Compound & Symmetry & System & Theory & Result \\
\hline
Mn3Cd2O8 & C2/m & - & PBE & ρ_calc 5.72 g/cm³; E_hull (compound itself excluded from the hull) -38 meV/atom; crystal binding energy relative to isolated atoms 4.48 eV per atom \\
Li6AsI3 & P63mc & - & r2SCAN+D4 & ρ_calc 3.23 g/cm³ \\
In4PtLa & Cmcm & - & r²SCAN & ρ_calc 9.10 g/cm³; E_hull (compound itself excluded from the hull) -21 meV/atom; crystal binding energy relative to isolated atoms 3.90 eV per atom; D(E_F) 0.31 per eV per atom \\
Cu5Li2S5 & P3m1 & - & PBEsol & ρ_calc 4.47 g/cm³; D(E_F) 0.50 per eV per atom \\
CrSi2O5 & Imma & - & r2SCAN+U & ρ_calc 1.91 g/cm³; E_hull (compound itself excluded from the hull) 69 meV/atom \\
Lu2OsIr & Fm-3m & no spin & PBE & ρ_calc 16.19 g/cm³; crystal binding energy relative to isolated atoms 6.55 eV per atom; D(E_F) 0.48 per eV per atom \\
ThCoAl & P-62m & - & r²SCAN & ρ_calc 9.37 g/cm³; E_hull (compound itself excluded from the hull) 11 meV/atom; crystal binding energy relative to isolated atoms 5.17 eV per atom; D(E_F) 0.65 per eV per atom \\
Li2Eu2H5F & P4/mmm & - & r²SCAN & ρ_calc 5.39 g/cm³; E_hull (compound itself excluded from the hull) 42 meV/atom; crystal binding energy relative to isolated atoms 3.11 eV per atom; D(E_F) 0.03 per eV per atom \\